First-principles data

With DFT (r2SCAN), we obtain for SrCa3O4 [Pm-3m] a bulk modulus of 110 GPa.
Calculations on PbNa₄O₄ [P1̄] with DFT (r2SCAN) yield an energy of formation of -1.43 eV per atom.